cubic double perovskite Sr2FeMoO6: calculated and measured properties

Lattice constant a: calculated: PBEsol 7.855 Å | experiment: 7.888 Å (double perovskite)